{"formula": "prereaction complex for gas-phase formation of Pt(C₂H₅)I(PF₃)₃ from Pt(PF₃)₃ and CH₃CH₂I by oxidative addition (OA)", "case": "singlet", "xc": "PBE0-D3(BJ)//ωB97X-D3(BJ)", "remark": "not checked against measurements", "H(298 K) − ΣH(free reactants, 298 K) [kJ mol⁻¹]": -54.0}